First-principles data

crystal	symmetry	case	method	remark	result
monoclinic InGaO3	Cm	-	r²SCAN	-	hole effective mass (harmonic mean over directions) 1.861 m₀
monoclinic ordered ZnSe0.5S0.25Te0.25	Pm	under biaxial strain of +1.5% in the (010) plane	GGA-PBE	-	hole effective mass (harmonic mean over directions) 0.238 m₀
trigonal CsScMo2O8	P-3m1	-1% uniaxial strain parallel to [1-100]	GGA-PBE	doubtful	hole effective mass (harmonic mean over directions) 3.382 m₀
monoclinic Al6Sb5As	Pm	+1.5% uniaxial strain parallel to [100]	r²SCAN	-	hole effective mass (harmonic mean over directions) 0.205 m₀
trigonal Cd6S3Se2Te	P31m	-	GGA-PBE	-	hole effective mass (harmonic mean over directions) 0.212 m₀; Hill shear modulus 15.16 GPa; E_Hill 41.03 GPa; elastic stiffness c11 67.99 GPa; elastic stiffness c12 38.24 GPa
W3MoSe8	Pmm2	-0.8% uniaxial strain along [100]	rev-vdW-DF2	-	hole effective mass (harmonic mean over directions) 0.957 m₀; total energy per atom referenced to zero strain 0.823 meV/atom; uniaxial tensile stress (negative in compression) -1.508 GPa
trigonal ordered MoS0.5Se1.5	P-3m1	-	LDA	-	hole effective mass (harmonic mean over directions) 0.915 m₀
tetragonal Rb3TiF7	P4/mbm	-	PBE+U	doubtful	hole effective mass (harmonic mean over directions) 5.128 m₀
ordered Hf0.5Zr0.5Si0.5Ge0.5Te4	-	two-dimensional crystal, ε_xx = +2%, other strain components zero, x ∥ shortest lattice vector	optB88-vdW	-	hole effective mass (harmonic mean over directions) 0.385 m₀
orthorhombic ordered Zr0.25Ti0.75O2	Immm	under biaxial strain of -1% in the (001) plane	GGA-PBE	-	hole effective mass (harmonic mean over directions) 2.357 m₀
monoclinic MgPb4S3Se2	Cm	shear strain of +3% between the [001] and [010] directions	GGA-PBEsol	-	hole effective mass (harmonic mean over directions) 0.211 m₀
Ge3N4	P31c	-	GGA-PBEsol	doubtful	hole effective mass (harmonic mean over directions) 1.357 m₀
cubic Cu3AgBr4	P-43m	-	GFN1-xTB (tight binding)	-	hole effective mass (harmonic mean over directions) 2.315 m₀; Hill shear modulus 9.04 GPa; E_Hill 25.49 GPa; elastic stiffness c11 55.56 GPa; elastic stiffness c12 43.53 GPa
trigonal ordered ZnS0.5Se0.5	P3m1	-	LAK	-	hole effective mass (harmonic mean over directions) 0.422 m₀
monoclinic ordered Sc0.5In0.5N	C2/m	-0.8% uniaxial strain parallel to [001]	LDA	doubtful	hole effective mass (harmonic mean over directions) 0.578 m₀
SrBrI	-	sheet	r²SCAN	-	hole effective mass (harmonic mean over directions) 0.926 m₀
orthorhombic ordered In0.25Al0.75Sb	Pmm2	-	GGA-PBE	-	hole effective mass (harmonic mean over directions) 0.119 m₀
monoclinic LiBO2	P2_1/c	-	r²SCAN	doubtful	hole effective mass (harmonic mean over directions) 2.144 m₀
trigonal TiSi3C4	P3m1	-	LDA	-	hole effective mass (harmonic mean over directions) 0.588 m₀
rock-salt CaTe	Fm-3m	at 0.5 GPa	r2SCAN+D4	-	hole effective mass (harmonic mean over directions) 0.344 m₀
tetragonal Ba2HfPbO6	P4/mmm	-	TPSS	doubtful	hole effective mass (harmonic mean over directions) 1.522 m₀
Janus SnSSe	P3m1	+3.6% uniaxial strain parallel to [11-20]	PBE+D3	-	hole effective mass (harmonic mean over directions) 0.743 m₀; total energy per atom referenced to zero strain 8.655 meV/atom; uniaxial tensile stress (negative in compression) 2.998 GPa
monoclinic ordered GeS0.25Se0.75	Pm	-	rev-vdW-DF2	doubtful	hole effective mass (harmonic mean over directions) 0.477 m₀
tetragonal ordered Ga0.6Al0.4P	I-4m2	using the Ga3Al2As5 cell parameters	GGA-PBE	-	hole effective mass (harmonic mean over directions) 0.192 m₀
rhombohedral ordered ScIn0.5Ga0.5Se3	R3	-	r²SCAN	-	hole effective mass (harmonic mean over directions) 1.271 m₀
rhombohedral BiSbSTe2	R3m	-	PBE+D3(BJ)	-	hole effective mass (harmonic mean over directions) 0.165 m₀; Hill shear modulus 23.92 GPa; E_Hill 59.87 GPa; elastic stiffness c11 80.78 GPa; elastic stiffness c12 26.03 GPa
monoclinic ScGa2Y3N6	Cm	-	GGA-PBEsol	-	hole effective mass (harmonic mean over directions) 1.105 m₀
orthorhombic ordered Ga0.125Sc0.75Al0.125N	Pmm2	-	GGA-PBE	-	hole effective mass (harmonic mean over directions) 0.389 m₀
orthorhombic Ba2YInSe5	Cmc2_1	under biaxial strain of -0.5% in the (001) plane	r²SCAN	-	hole effective mass (harmonic mean over directions) 0.556 m₀; total energy per atom referenced to zero strain 0.365 meV/atom; avg. in-plane stress (+ = tension) -0.334 GPa
Sc2SeTe2	-	two-dimensional crystal	MS2	-	hole effective mass (harmonic mean over directions) 0.221 m₀
tetragonal MgLa2O4	I4/mmm	under biaxial strain of -0.8% in the (001) plane	r²SCAN	doubtful	hole effective mass (harmonic mean over directions) 1.777 m₀
InGa4YN6	P3m1	-1.5% biaxial strain in the (0001) plane, other dimensions held	GGA-PBEsol	-	hole effective mass (harmonic mean over directions) 0.620 m₀; total energy per atom referenced to zero strain 6.879 meV/atom; avg. in-plane stress (+ = tension) -5.674 GPa